Calculated properties

compound; symmetry; system; method; remark; result
aluminum arsenide (AlAs); F-43m, #216; Cu_i at the Al core of the full 60° dislocation, Burgers vector 1/2⟨110⟩, line along ⟨110⟩, glide plane (111), core structure: glide set, with a 5/7 ring and a single period, one defect per 16.1 Å of line; r2SCAN; -; "nearest-neighbour distance of Cu in the bulk, charge state +1 2.49 Å; Löwdin charge of Cu in the bulk, charge state +1 0.83 e"
the gas-phase oxidative addition Ru(CH3)Cp(CO) + CH4 → RuH(CH3)2Cp(CO); -; -; PW6B95-D3(BJ)//ωB97X-D3(BJ); "the same calculation in ωB97M-V missed its lab check on transition metals' reaction enthalpies; a species has a lower, rearranged form; the path may end in a higher isomer of the product"; reaction enthalpy ΔHr (298 K) 14.4 kJ/mol
zinc-blende GaAs; F-43m; O on As's site next to Si on Ga's site, charge +1, spin 1/2, about C1 symmetry, nucleus: Ga with 3 As at 2.40 to 2.42 Å, 4.14 Å from the atom with the most spin; PBEsol on HSE06 geometries; this charge is never the stable one; spin density integrated over the atom's Voronoi cell 0.092 electrons
amorphous gallium zinc oxide with an atomic Ga:Zn ratio of 1:2; -; "O atom (bonded to 3 Zn; to 1 Ga and 2 Zn without the defect; 2.56 Å from the defect) at an O vacancy (charge +2; the missing O was bonded to 1 Ga and 3 Zn; nearest metals Zn at 2.5 Å, Zn at 2.7 Å, Zn at 2.8 Å, Zn at 2.9 Å and Ga at 3.0 Å)"; r2SCAN; "such values missed their lab check; a learned potential made the glass; includes a lasting rearrangement of the glass"; "electric quadrupole coupling constant C_Q of the O-17 nucleus 4.78 MHz; EFG asymmetry parameter η 0.18"
clean Ir(100) surface after uptake of 10.2 Cl atoms/nm²; -; lateral cell area of 1.18 nm²; r2SCAN+rVV10; from a provisional projection; "⟨ICOHP⟩ of Cl–Ir bonds, added Cl bound to 2 Ir -2.56 eV; avg. Cl-Ir bond order from ICOBI, added Cl on 2 Ir 0.36"
hydroxylated monoclinic ZrO₂ (-111) facet with 4.5 μ-OH groups per nm²; -; "Cl atom (bonded to Si, and to Zr of the surface; accepting an H bond from O) of intact adsorbed Si(nPr)Cl3, adsorbate coverage of 0.75 per nm²"; r2SCAN+rVV10; "partly dissociated, with a bond stretched by over 18%; at best metastable, as a reacted form is lower; a bond of the surface opens"; "bonded Cl–Si distance 2.24 Å; distance from adsorbate Cl to the bonded surface Zr atom 2.96 Å; H-bond distance as acceptor, measured to the H on the donor O 2.56 Å; z − z(top heavy atom of the adsorbate-free surface) 1.2 Å"
aluminum nitride (AlN); -; nearest-neighbor Zr(Al)–Nᵢ pair, net charge -2 e; r2SCAN; such values missed their lab check; "N 1s initial-state CLS (binding-energy scale, perfect-crystal reference) of one atom at a distance of 1.1 Å from the defect centre -2.80 eV; initial-state N 1s core-level binding-energy shift relative to the perfect crystal, averaged over 2 atoms 1.9 Å from the defect center -1.90 eV; N 1s initial-state CLS (binding-energy scale, perfect-crystal reference) of one atom at a distance of 2.6 Å from the defect centre -1.04 eV; nitrogen 1s initial-state core-level shift (CLS) in binding energy with respect to the pristine crystal, for the one atom with the lower value among 2 inequivalent types 2.9 Å from the center of the defect -0.77 eV; initial-state N 1s core-level binding energy shift relative to the pristine crystal for an atom 2.9 Å from the defect center (higher value of 2 inequivalent site types at that distance) -0.60 eV; N 1s initial-state CLS (binding-energy scale, perfect-crystal reference) of one atom at a distance of 3.0 Å from the defect centre -2.36 eV"
self-trapped holes (a peroxide at charge +2) in amorphous Ga-Zn oxide (Ga:Zn = 1:1); -; average over sites at the VBM; HSE06; "a learned potential made the glass; not checked against measurements, and a related check on crystals missed"; "transition level (2+/0) below Ec 2.21 eV; transition level (2+/0) above Ev 0.73 eV"
indium phosphide (InP); -; chromium diffusing interstitially, path: the lowest for long-range travel, charge +1; r2SCAN; this method missed its lab check; "migration volume (positive if pressure raises the barrier) -0.5 Å³; lowest slope of migration energy vs. tensile biaxial strain in the (001) plane among hop orientations 1 meV/%; strain derivative of the migration barrier for biaxial strain in the (001) plane (tensile positive), maximum over orientations 5 meV/%; lower limit over orientations of the slope of hopping barrier versus tensile strain, uniaxial loading along [110] -4 meV/%; upper limit over orientations of the slope of hopping barrier versus tensile strain, uniaxial loading along [110] 8 meV/%"
Ge-doped 2H-WSe₂ (P63/mmc) with 2.08% of Se sites substituted (6.7×10²⁰ cm⁻³); -; non-SOC calculation, bulk layered phase, ordered array of charge-neutral dopants, undoped lattice constants from r2SCAN+rVV10; LAK on r2SCAN+rVV10 geometries; "not checked against measurements; one dopant per cell can't show mixed charge states"; free carriers per dopant in the host bands 0.00
Sn-doped 2H-WS₂ (P63/mmc) with 4.17% of W sites substituted (7.7×10²⁰ cm⁻³); -; non-SOC calculation, bulk layered phase, ordered array of charge-neutral dopants, undoped lattice constants from r2SCAN+rVV10; r2SCAN on r2SCAN+rVV10 geometries; "not checked against measurements; its carriers are neither clearly free nor bound"; "doping-induced shift of the fourth-lowest split conduction-band-edge level 0.193 eV; spectral weight fraction of the fourth-lowest component of the split conduction band edge 22 %; shift on doping of the fifth-lowest level into which the conduction band edge splits 0.367 eV; spectral weight of the fifth-lowest level into which the conduction band edge splits 7 %"
R3m-structured InGaZnO₄ with 4.9×10²⁰ Nb atoms per cubic centimeter in place of 4% of its Ga atoms; -; crystalline, Ga and Zn in distinct layers, ordered neutral dopants, lattice constants fixed at pristine r2SCAN values, dopant site symmetry m, SOC neglected; TASK on r2SCAN geometries; not checked against measurements; "mean energy of the lowest Nb d resonance in the conduction band relative to the VBM 3.76 eV; low-energy edge of the lowest niobium d level in the conduction band above the valence-band edge 3.74 eV; top of the lowest Nb d level in the conduction band above the valence band edge 3.77 eV; filling of the lowest Nb d level in the conduction band 7 %; share on Nb of the lowest Nb d level in the conduction band 71 %"
N replacing O near the interface of an amorphous SiO₂ layer on amorphous InGaZnO₄; -; 2.5 Å into the amorphous InGaZnO4 from interface 1, at a site bonded to 1 Ga + 1 In + 1 Zn, Fermi level at the VBM of amorphous InGaZnO4, against N2 molecules and O2 molecules; HSE06; "one site in one model; not checked against measurements"; "formation energy (q = 0) 4.80 eV; formation energy (q = -1) 6.50 eV"
a-Ga₂O₃; -; "Ga atom (bonded to 5 O; 3.67 Å from the defect) at an O vacancy (charge +2; the missing O was bonded to 3 Ga; nearest metals Ga at 1.9 Å, Ga at 2.2 Å, Ga at 2.9 Å, Ga at 3.0 Å and Ga at 3.2 Å)"; r2SCAN; "not checked against measurements; a learned potential made the glass; includes a lasting rearrangement of the glass; without the cell's charged background, about 0.2 eV higher per unit of positive charge; with the core hole its sign may differ"; "initial-state Ga 1s binding energy relative to the average for gallium in the defect-free film 0.35 eV; Ga 1s BE shift (initial state only, same atom, defective minus pristine) 0.14 eV"
cleavage of the Si–Si bond in the Si cluster model SiHF₂-SiH₃ by aqueous NH₂O⁻; -; 3 added explicit waters, c(etchant) = 1 mol/L, along the associative path; LC-ωPBE-D3(BJ)/SMD//B3LYP-D4; this method missed its lab check; Gibbs energy ΔG of the post-reactive complex relative to the reactants at infinite separation (25 °C) -157.0 kJ/mol
polar orthorhombic (Pca21) ZrO2 with uncompensated vacancies on 3.12% of the O sites; -; clamped to the polar phase's (111) plane at -2% biaxial strain, in its own lowest orientation, Zr32O62 cell; r2SCAN+rVV10; not checked against measurements; energy relative to the polar o-phase (Pca2_1) film 0.0 meV per formula unit
HfZrO4; P-1; interstitial Ti, an ordered alloy; DD-RSH-CAM; -; shortest Ti–O separation, defect charge -2 2.04 Å
amorphous indium zinc oxide with an atomic In:Zn ratio of 1:3; -; "In atom (bonded to 5 O; to 6 O without the defect; 2.20 Å from the defect) at an O vacancy (charge 0; the missing O was bonded to 1 In and 3 Zn; nearest metals Zn at 1.8 Å, Zn at 1.9 Å, In at 2.2 Å, Zn at 2.8 Å and Zn at 3.4 Å)"; LAK on r2SCAN geometries; "such values missed their lab check, which had only other elements; a learned potential made the glass"; ¹¹⁵In nuclear quadrupole coupling constant (C_Q) -282 MHz
an extra Li atom in amorphous TiSi2O6; -; charge +1, mean over cells; r2SCAN; a learned potential made the glass; "Bader charge of Li at the start of migration 0.92 e; M_tot at the migration IS 0.0 μB; distance from Li to its nearest atom at the start of migration 1.87 Å; elastic strain energy of the glass network at the start of migration 0.56 eV"
Si dangling bond with three Si back-bonds in the near-interface region of Si(001) covered by Al₂O₃; -; 0.9 Å into the Si from interface 1, the upper (001) face of Si against Al2O3, total charge 0, reaction: Si-H → bare Si + H on a nearby anion; r2SCAN + harmonic transition-state theory; "one path at one site in one model; only H's modes are counted; no tunnelling; the same calculation in HSE06 missed its lab check"; "KIE (kH/kD) of the forward reaction at 125 °C 2.3; KIE (kH/kD) of the forward reaction at 400 °C 1.8; KIE (kH/kD) of the reverse reaction at 125 °C 4.9; KIE (kH/kD) of the reverse reaction at 400 °C 2.7"
the reaction cyclo[CH(SiI2)CHCHCHCH]* → cyclo[CH(SiI)CHCHCHCH]* + I* on Si-terminated Mo5Si3(110); -; -; harmonic transition-state theory on rev-vdW-DF2; "this method missed its lab check on barriers; only an estimate, as no saddle converged"; "base-10 logarithm of the forward reaction rate constant in s⁻¹ at 200 °C 10.1; base-10 logarithm of the forward reaction rate constant in s⁻¹ at 300 °C 10.5; base-10 logarithm of the forward reaction rate constant in s⁻¹ at 400 °C 10.8"
the reaction CH3C(CH3)NH* → CH3C(CH3)N* + H* on Al-terminated NiAl(100); -; -; harmonic transition-state theory on RPBE//rev-vdW-DF2; -; "base-10 logarithm of the forward reaction rate constant in s⁻¹ at 200 °C 3.1; base-10 logarithm of the forward reaction rate constant in s⁻¹ at 300 °C 5.2; base-10 logarithm of the forward reaction rate constant in s⁻¹ at 400 °C 6.7; log10 of the reverse reaction rate per site in s⁻¹ at unit coverages and 300 °C -1.3; log10 of the reaction probability per incident gas molecule at 300 °C -1.2"
a parallel bilayer of CdCl2 on HfSe2 in AbC BcA stacking; -; sites lettered from the bottom, anions in capitals, strained to a common lattice; rev-vdW-DF2 with spin-orbit coupling; not checked against measurements; calculated bandgap 0.4 eV
amorphous mixed oxide of indium, gallium and zinc in the atomic proportions 1:1:4; -; "O atom (bonded to 1 In, 1 Ga and 2 Zn; 3.22 Å from the defect) at interstitial H (charge -1; as a hydroxyl; nearest metals Zn at 2.5 Å, In at 2.6 Å, Zn at 2.9 Å, In at 2.9 Å and Zn at 3.4 Å)"; LAK on r2SCAN geometries; "such values missed their lab check; a learned potential made the glass; metals trap two of the electrons, and in HSE06 such forms are almost never as stable as charge +1; includes a lasting rearrangement of the glass; the sign means little, as η is near 1"; electric quadrupole coupling constant C_Q of the O-17 nucleus -1.79 MHz
ordinary-density a-SiO₂ constructed with a bond-switching algorithm; -; reaction Si-O + H2 → Si-H + H-O of one molecule with one Si-O bond, mean value for 3 representative bonds; r2SCAN on r2SCAN+rVV10 geometries; "the same calculation in r2SCAN+rVV10 missed its lab check on reaction energies; the glass is a bond-switching model"; reaction energy ΔE referenced to the isolated molecule and the bare glass, negative if favorable 1.69 eV
Ru(0001), with a full layer of H in fcc hollows; -; "C atom (in a molecule with no bond to the surface; bonded to H, O and C) of intact adsorbed benzaldehyde, coverage 0.99 per nm²"; r2SCAN ΔSCF on r2SCAN+rVV10 geometries; "its lab check passed, but had no case like this; a charge-transfer final state, so the main line may lie higher"; C 1s binding energy (referenced to the Fermi level, calibrated to one measured line) 285.71 eV
cubic diamond (carbon); -; nearest-neighbor Mg(C)–Si(C) pair, charge -1, spin 1/2, about Cs symmetry, nucleus: C with 4 C at 1.52 to 1.55 Å, 4.33 Å from the atom with the most spin; DD-PBE0 on HSE06 geometries; -; "¹³C Fermi contact term a 18.6 MHz; b(¹³C) (where A∥ = a + 2b) 1.14 MHz; spin density integrated over the atom's Voronoi cell 0.012 electrons"
MgZn3Se4; P-43m; interstitial F, an ordered alloy; r2SCAN with HSE06 band edges; "a lower state may be missing; a further charge may be stable"; "highest stable defect charge state 1 e; q_min (lowest stable charge state) -1 e"
molybdenum (Mo); Im-3m, #229; randomly distributed Ta_Mo substitutional defects, 6.0 defects per 100 lattice sites; r2SCAN on PBEsol geometries; -; Fermi-level DOS per atom 0.48 states/(eV atom)
polar orthorhombic (Pca21) Hf0.5Zr0.5O2 with Sn on 6.25% of the cation sites; -; (111) film at +2% biaxial strain, one quasi-random Hf15Zr15Sn2O64 cell, single domain, axis 1 the long one and 3 along the polarization as counted from fluorite; r2SCAN+rVV10; not checked against measurements; "33 component of the piezoelectric stress tensor e -2.02 C/m2; 31 component of the piezoelectric stress tensor e -3.41 C/m2; 32 component of the piezoelectric stress tensor e -2.20 C/m2; 15 component of the piezoelectric stress tensor e -0.53 C/m2; 24 component of the piezoelectric stress tensor e 0.56 C/m2"
Ga_Si near the interface of the SiO₂-capped polar faces of Al₀.₂₅Ga₀.₇₅N; -; interface 1, a-SiO₂ on the metal face of Al₀.₂₅Ga₀.₇₅N(0001), 3.7 Å into the SiO₂, site coordinated by 4 O; HSE06; "one site in one model; shallow levels aren't counted"; q (E_VBM ≤ EF ≤ E_CBM, Al₀.₂₅Ga₀.₇₅N) -1 e
Si4O5N2 on Si(001); -; "O atom (bonded to 2 Si at 1.65 to 1.67 Å with an angle of 143°; 2.4 Å from the defect's centre; 0.4 Å into the Si from the interface) at interstitial H (charge 0; spin moment 1 μB; at the interface) in a stack"; PBEsol ΔSCF on HSE06 geometries; "atoms' shifts narrowly missed their lab check; one small model of the interface; the mean of any spin-split line; atoms move off their sites; includes this model's interface dipole"; O 1s chemical shift from the average binding energy in the bulk-like region of the amorphous Si₄O₅N₂ in the absence of the defect -0.55 eV